Within WC, a slab cut parallel to the (100) plane of AlCo (about 8 Å thick, orientation given in the ordered crystal's axes, with silicon in place of the outermost aluminum) is found to have a computed band-gap energy of 0.0 eV. An atomically thin sheet of monoclinic Mo₂NbReS₈ (space group Pm, monoclinic) (2-layer) was studied in HSE06@PBE, where its computed band-gap energy equals 1.2 eV.